- Mn3O8Te in P1: r²SCAN+U and HSE06 highest polar longitudinal optical phonon frequency 785 cm-1
- C18H6Ca3O12 in R-3: r²SCAN and r²SCAN+rVV10 highest polar longitudinal optical phonon frequency 3173 cm-1
- AsO6ScSr2 in Fm-3m: DFT (r2SCAN) highest polar longitudinal optical phonon frequency 771 cm-1
- ClLi4N in R-3m: DFT (r2SCAN) highest polar longitudinal optical phonon frequency 709 cm-1
- C12H12N10O10S2Zn in P-1: r²SCAN and r²SCAN+rVV10 highest polar longitudinal optical phonon frequency 3273 cm-1
- KB5O6(OH)4·2H2O in Aea2: r²SCAN and r²SCAN+rVV10 highest polar longitudinal optical phonon frequency 3557 cm-1
- Ba5SnTe6 in C2/m: r²SCAN and r²SCAN+rVV10 highest polar longitudinal optical phonon frequency 143 cm-1
- LiO2V in C2/m: r²SCAN+U and HSE06 highest polar longitudinal optical phonon frequency 718 cm-1
- Cl3Y2 in C2/m: r²SCAN and r²SCAN+rVV10 highest polar longitudinal optical phonon frequency 269 cm-1
- CsGdMo2O8 in P2/c: r²SCAN and HSE06 highest polar longitudinal optical phonon frequency 966 cm-1
- FeCN2 in P63/mmc: r²SCAN+U and HSE06 highest polar longitudinal optical phonon frequency 2227 cm-1
- MgTa2S4 in Imm2: DFT (r2SCAN) highest polar longitudinal optical phonon frequency 414 cm-1